compound & space group & system & method & remark & result \\
\hline
rhombohedral MoS$_{2}$ & - & Ru in an interstitial position (Ru$_{i}$) & r²SCAN+rVV10 with HSE06 band edges & a lower state may be missing; a charge may not be stable; such peaks were too low in GaN & emission peak if radiative (electron capture at charge +1) 0.75 eV \\
Si–Sb pair (neutral atoms, isolated) & - & lowest electronic state found, positive if the Sb end is positive & scalar-relativistic r²SCAN & - & dipole moment (0.25 Å apart) 0.24 D; dipole moment (0.3 Å apart) -0.93 D; dipole moment (0.35 Å apart) -1.55 D; dipole moment (0.45 Å apart) -2.24 D; dipole moment (0.5 Å apart) -1.14 D; dipole moment (0.6 Å apart) 1.05 D \\
N-decorated O vacancy near the interface of amorphous Al$_{2}$O$_{3}$ on amorphous InGaZnO$_{4}$ & - & 1.5 Å into the amorphous InGaZnO4 from interface 1 & HSE06 hybrid DFT & one site in one model; the passivant doesn't stay bonded at the defect; the defect moves or rebonds away from this site; its depth differs with its charge; this method missed its lab check & isotropic N-14 hyperfine coupling of the atom with the most spin (charge state +4) 14.4 MHz \\
diffusion of self-interstitial Rh in the plane of the Σ3 (112)/[1-10] symmetric tilt GB in RhAl (CsCl prototype) & - & - & RPBE & not checked against measurements & migration barrier (along [1-10]) 0.67 eV; migration barrier (along [11-1]) 1.21 eV; migration barrier in the easiest direction minus the bulk's 0.19 eV; migration barrier in the easiest direction minus the bulk's, plus the segregation energy -2.23 eV \\
clean (110) surface of tungsten & - & one impact of a neutral 25 eV Ar atom, incident along the normal, on a line that passes 0.87 Å from W at the top and 0.84 Å from W 2.1 Å below the top, slab at 0 K, at the moment of the greatest force on the projectile & RPBE on r²SCAN geometries & not checked against measurements; one trajectory, not a mean & potential energy (relative to the slab at rest and the projectile far away) 17.31 eV \\
initially clean β-Si$_{3}$N$_{4}$(10-10) with 9.1 Cl/nm² adsorbed & - & 1.32 nm² cell & r²SCAN+rVV10 & a rebuilt layer, which a real surface needn't reach; from a provisional projection & mean ICOHP of the intact back bonds to N before the modification (surface Si bonded to 1 Cl of the added atoms) -9.27 eV; mean ICOHP of the intact back bonds to N after the modification (surface Si bonded to 1 Cl of the added atoms) -7.99 eV \\
amorphous phase of In-Ga-Zn-O with 1:3:2 cation stoichiometry & - & Ga atom (bonded to 5 O; 3.49 Å from the defect) at an O vacancy holding one H (charge +1; as H on metal; the missing O was bonded to 1 Ga and 3 Zn; nearest metals Ga at 1.7 Å, Zn at 2.1 Å, Zn at 2.1 Å, Zn at 2.3 Å and Ga at 3.0 Å) & HSE06 on r²SCAN geometries & such values missed their lab check; a learned potential made the glass & quadrupole coupling C_Q of ⁷¹Ga 25.0 MHz \\
gas-phase ligand exchange between ScCl$_{3}$ and SiH$_{2}$I$_{2}$ to form ScCl$_{2}$I and SiH$_{2}$ClI & - & - & ωB97X-D3(BJ) & - & Sc-Cl distance (reacting bond in the first reactant) 2.27 Å; Sc-Cl Mayer bond order (reacting bond in the first reactant) 1.09; Hirshfeld charge on the Sc in the first reactant 0.70 e; Si-I distance (reacting bond in the second reactant) 2.41 Å; Si-I Mayer bond order (reacting bond in the second reactant) 1.18; Hirshfeld charge on the Si in the second reactant 0.24 e \\
clean monoclinic HfO$_{2}$(-111) substrate after HCOOH adsorption & - & coverage 0.76 per nm², intact & rev-vdW-DF2//r²SCAN+rVV10 & at best metastable, as a reacted form is lower in r2SCAN+rVV10 & adsorption energy (negative if bound) -1.38 eV \\
TiSi$_{2}$ & Fddd & La dissolved, rich limits set by the pure elements or spontaneous vacancies, ignoring other compounds & RPBE on r²SCAN geometries & the same calculation in r2SCAN missed its lab check; may not be converged with the cell's size; this route is in doubt & equilibrium activation energy of diffusion by Si vacancies, from its most stable site (Ti-rich) 1.79 eV; equilibrium activation energy of diffusion by Si vacancies, from its most stable site (Si-rich) 3.00 eV \\
Ba-substituted polar orthorhombic HfO$_{2}$ with Ba on 3.12% of cation sites and 1.56% of the O sites vacant to compensate it & - & (001) film at +1% biaxial strain, one quasi-random Hf31BaO63 cell, uniform polarization reversal with the polar and spacer layers swapping roles & r²SCAN+rVV10 & - & volume per cation site (at the transition state) 34.32 Å³; calculated band gap (at the transition state) 4.3 eV \\
(112)[1-10] symmetric tilt grain boundary in θ-CuAl$_{2}$ doped with interstitial carbon & - & 1.21 solute atoms per nm² & r²SCAN + Landauer transport & this method missed its lab check on pure metals' clean boundaries; may include another fault beside the boundary; a lower structure may exist; may not be converged & specific resistance added to the clean boundary's 0.206 fΩ m²; specific resistance 0.794 fΩ m²; mean electron reflection probability 44.1 %; Landauer conductance per area 0.5557 ×10¹⁵ S/m² \\
the reaction CH3CH2CHCH* → CH3CHCHCH* + H* on Si-terminated PtSi(011) (axes b < a < c) & - & - & rev-vdW-DF2 & not checked against measurements & reaction energy (each species adsorbed separately) -0.66 eV \\
amorphous phase of In-Ga-Zn-O with 2:1:1 cation stoichiometry & - & O atom (neighbours Zn at 1.86 Å (which has 3 O), In at 2.19 Å (5 O), In at 2.28 Å (5 O), In at 2.47 Å (6 O); 3.86 Å from the defect) at an O vacancy (charge 0; the missing O was bonded to 3 In and 1 Ga; nearest metals In at 1.5 Å, In at 1.9 Å, Ga at 2.4 Å, In at 2.8 Å and Zn at 3.2 Å) & r2SCAN meta-GGA & not checked against measurements; a learned potential made the glass; includes a lasting rearrangement of the glass; with the core hole its sign may differ & initial-state O 1s binding-energy shift (relative to its element's mean in the defect-free film) 0.59 eV; initial-state O 1s binding-energy shift (relative to the same atom without the defect) 0.78 eV \\
gaseous InMe2(dmae) & - & name: (2-dimethylaminoethoxo)dimethylindium & r²SCAN-D4//ωB97X-D3(BJ) & not checked against measurements; the ion is at best metastable; a dipole-bound anion wouldn't show in this basis & adiabatic electron affinity (the anion is rearranged) 0.01 eV \\
Si–N bond scission in Si(OH)$_{3}$-NHCH$_{3}$, a molecular model of SiCN, via acidic hydrolysis with H$_{3}$O⁺ in water & - & 3 further explicit waters, etchant at 1 mol/L, associative path & ωB97M-V/SMD//B3LYP-D4 & this method missed its lab check & Gibbs energy of the reactant complex relative to the separated reactants (25 °C) -18.0 kJ/mol; Gibbs energy of the first transition state relative to the separated reactants (Si-O forms, 25 °C) -10.8 kJ/mol; Gibbs energy of the intermediate relative to the separated reactants (adduct, 25 °C) -19.9 kJ/mol; Gibbs energy of the second transition state relative to the separated reactants (Si-N breaks and H transfer, 25 °C) 14.8 kJ/mol; Gibbs energy of the product complex relative to the separated reactants (25 °C) -85.4 kJ/mol \\
HfPtAl & P-62m & r2SCAN structure & DFT (PBEsol) & - & product ρλ of resistivity and mean free path (constant mean free path, along a) 25.7 ×10⁻¹⁶ Ω m²; product ρλ of resistivity and mean free path (constant mean free path, along c) 8.72 ×10⁻¹⁶ Ω m²; product ρλ of resistivity and mean free path (constant mean free path, from the conductivity's mean over directions) 15.6 ×10⁻¹⁶ Ω m² \\
gaseous HfCl2Br & - & name: bromodichlorohafnium & ωB97M-V without VV10//ωB97X-D3(BJ) & not checked against measurements & mean static electronic polarizability 13.7 Å³ \\
MoSi$_{2}$(10-11) surface reaction SiBr$_{2}$I* → SiBrI* + Br* (hexagonal crystal structure, Si-terminated slab) & - & - & harmonic transition-state theory on optB88-vdW//rev-vdW-DF2 & the same calculation in rev-vdW-DF2 missed its lab check on barriers; the surface itself rearranges & log10 of the forward rate constant in s⁻¹ (200 °C) 9.6; log10 of the forward rate constant in s⁻¹ (300 °C) 10.2; log10 of the forward rate constant in s⁻¹ (400 °C) 10.5; log10 of the backward rate constant in s⁻¹ (300 °C, per site at unit coverages) 3.3 \\
an extra Ga atom in amorphous Si3N4 & - & charge +1, Fermi level at mid-gap, mean over cells' lowest sites & r2SCAN meta-GGA & not checked against measurements; a learned potential made the glass; the guest binds to a flaw of the glass in some cells; the glass settled further in some cells & solution energy (against bulk Ga) 1.07 eV; solution energy (against a free Ga atom) -1.77 eV \\
HF-treated ZnO(10-10) (wurtzite, bare before treatment, 4.5 molecules adsorbed per nm²) & - & reaction HF(g) → HF(surface, split or whole), 1.34 nm² cell & rev-vdW-DF2//r²SCAN+rVV10 & not checked against measurements; a rebuilt layer, which a real surface needn't reach & mean reaction energy (from zero up to this coverage) -1.47 eV; mean reaction energy (from 3.0 per nm² up to this coverage) -1.31 eV \\
Ti_Zn + H near the interface of amorphous Al$_{2}$O$_{3}$ on amorphous InGaZn$_{4}$O$_{7}$ & - & 2.3 Å into the amorphous InGaZn4O7 from interface 1 & r2SCAN meta-GGA & one site in one model; includes a wider rearrangement of the stack; not checked against measurements & binding energy (positive if bound) relative to interstitial H 6.9 Å into the amorphous InGaZn4O7 (Fermi level at the VBM of amorphous InGaZn4O7) -0.61 eV; binding energy (positive if bound) relative to interstitial H 6.9 Å into the amorphous InGaZn4O7 (Fermi level at mid-gap of amorphous InGaZn4O7) -0.61 eV; binding energy (positive if bound) relative to interstitial H 6.9 Å into the amorphous InGaZn4O7 (Fermi level at the CBM of amorphous InGaZn4O7) -0.61 eV \\
3C-SiC & F-43m & La on Si's site, neutral, 1 unpaired electron, 1e20 defects/cm³ & HSE06 (partly with r²SCAN force constants) + T-matrix and Boltzmann transport & the same calculation in r2SCAN missed its lab check; leaves out scattering by the defect's spin or reorientation; from a small supercell, whose images affect the defect strongly & mean phonon-defect scattering rate from the mass change alone (2 THz) 1.4 ns⁻¹; mean phonon-defect scattering rate from the mass change alone (3 THz) 13 ns⁻¹; mean phonon-defect scattering rate from the mass change alone (4 THz) 120 ns⁻¹; mean phonon-defect scattering rate from the mass change alone (6 THz) 240 ns⁻¹; mean phonon-defect scattering rate from the mass change alone (8 THz) 75 ns⁻¹; mean phonon-defect scattering rate from the mass change alone (12 THz) 61 ns⁻¹ \\
wurtzite CdS & P6$_{3}$mc & Cr-on-Cd substitution (Cr$_{Cd}$) & HSE06 hybrid DFT & - & distance from the Cr atom to its nearest neighbour, S (charge +2) 2.23 Å; displacement of the Cr atom from the lattice site (charge +2) 0.01 Å; distance from the Cr atom to its nearest neighbour, S (charge +1) 2.32 Å; displacement of the Cr atom from the lattice site (charge +1) 0.09 Å; distance from the Cr atom to its nearest neighbour, S (charge 0) 2.42 Å; displacement of the Cr atom from the lattice site (charge 0) 0.01 Å \\